Computed values

1. tetragonal CaMnSb₂ (calcium manganese antimonide) (P4/nmm), (100) surface, 8.6 Å film: mBEEF (remark: not the ground state; doubtful: it includes the strain energy of another functional's geometry) surface energy 0.83 J m-2
2. orthorhombic La-Ni-Sn compound La₂NiSn₄(110) surface (Amm2), 8.0 Å film: DFT-HSE06 (remark: doubtful: it includes the strain energy of another functional's geometry) surface energy 1.02 J m-2
3. MgPdAu6 (I4/mmm), (100) surface, 10.0 Å film: BEEF-vdW (remark: doubtful: it includes the strain energy of another functional's geometry) surface energy 0.98 J m-2
4. monoclinic MgBe₂S₃ (magnesium beryllium sulfide) (Cc), (010) surface, 10.9 Å film: DFT-r2SCAN surface energy 0.65 J m-2
5. tetragonal Ni-Zn-Al compound Ni₄ZnAl₃(110) surface (P4/mmm), 6.1 Å film: HSE12 (remark: doubtful: it includes the strain energy of another functional's geometry) surface energy 1.71 J m-2
6. monoclinic YCu₃P₂ (yttrium copper phosphide) (C2/m), (001) surface, 12.7 Å film: DFT-HSE06 (remark: doubtful: it includes the strain energy of another functional's geometry) surface energy 0.94 J m-2
7. hexagonal Zr-Ni-Zn compound Zr₂NiZn₃(10-10) surface (P6₃/mmc), 13.2 Å film: DFT-r2SCAN surface energy 1.72 J m-2
8. tetragonal Be₂SnSiP₄(100) surface (I-4), 7.8 Å film: SCAN+rVV10 (remark: doubtful: it includes the strain energy of another functional's geometry) surface energy 1.37 J m-2
9. hexagonal Zr-Cu-Al compound ZrCuAl(10-10) surface (P-62m), 5.7 Å film: DFT-PBEsol surface energy 2.25 J m-2
10. hexagonal Y-Ga-Sn compound Y₆GaSn₂(10-10) surface (P-62m), 7.1 Å film: DFT-r2SCAN surface energy 1.08 J m-2
11. tetragonal Ir-Pt compound Ir₄Pt₅(100) surface (I4/mmm), 12.4 Å film: PET-OMat-S (machine-learned potential) surface energy 2.09 J m-2
12. SrYAgSTe2 (Cmcm), (010) surface, 14.3 Å film: DFT-r2SCAN surface energy 0.57 J m-2
13. hexagonal Ta-Co-Al compound Ta₂CoAl₃(10-10) surface (P6₃/mmc), 8.8 Å film: DFT-r2SCAN surface energy 2.20 J m-2
14. Ti2PtNiAl2 (P-6m2), (11-20) surface, 8.7 Å film: HISS (remark: doubtful: it includes the strain energy of another functional's geometry) surface energy 2.19 J m-2
15. Ca4PtAu (P4/mmm), (101) surface, 12.1 Å film: vdW-DF-C09 surface energy 0.76 J m-2
16. monoclinic K₂TeBr₄I₂(001) surface (C2/m), 19.3 Å film: DFT-PBEsol surface energy 0.06 J m-2